Calculated properties

According to r2SCAN, LiCaAlN2 (#14) has a bulk modulus of 118 GPa.
According to PBEsol, ZnTeO4 (#83) has a bulk modulus of 78 GPa.
According to LDA, Ir2TaAl (#139) has a bulk modulus of 288 GPa.
At the r2SCAN level, Mg3GaN (#221) shows a bulk modulus of 81 GPa.
At the r2SCAN level, TiNi5Te2 (#139) shows a bulk modulus of 36 GPa.
At the r2SCAN level, Sr3NTe (#63) shows a bulk modulus of 25 GPa.
According to r2SCAN, Pb3SiO5 (P21) has a bulk modulus of 34 GPa.
At the r2SCAN level, Ba3AgPb3 (C2/m) shows a bulk modulus of 27 GPa.
At the r2SCAN level, Ba2CeO4 (#55) shows a bulk modulus of 94 GPa.
According to r2SCAN, VFePt2 (#59) has a bulk modulus of 208 GPa.
At the r2SCAN level, (NH4)3RbSn4Cl12 (P1) shows a bulk modulus of 10 GPa.
According to r2SCAN, PdPtGe2 (P21/m) has a bulk modulus of 145 GPa.
According to r2SCAN, CeCo2P2 (#139) has a bulk modulus of 138 GPa.
At the r2SCAN level, Ag2Ru2O7 (#227) shows a bulk modulus of 175 GPa.
According to r2SCAN, Ni5Ge3 (#15) has a bulk modulus of 178 GPa.
According to r2SCAN, TaOsAlGe (#129) has a bulk modulus of 212 GPa.